First-principles data

r2SCAN on r2SCAN+rVV10 geometries predicts that a surface Al atom (bonded to 3 O, and to Cl of the adsorbate; 0.4 Å above the adsorbate-free surface's top heavy atom; one of 2 alike) beside the adsorbed product of the step HfCl3* → HfCl2* + Cl* (earlier: HfCl4 dissociates at its bond to Cl) on clean α-Al2O3(0001) (coverage = 0.73/nm2) (remark: the product may have lower forms) has a Bader charge of Al (ground state) of 2.46 e, a Bader charge of Al (with the core hole, counting its charge) of 2.88 e and a range of the initial-state Al 2p3/2 shifts over the like atoms (highest less lowest) of 0.24 eV. r2SCAN gives the complex formed by substitutional B on the Al site and H at an interstitial site in wurtzite AlN [P63mc, no. 186] (charge -1, atom: Al with 1 H at 1.83 Å, 4 N at 1.90 to 1.92 Å and 1 B at 2.47 Å, 1.8 Å from the defect) a Bader charge of Al (ground state) of 2.40 e and a change in the Bader charge of Al (from the perfect crystal) of 0.00 e.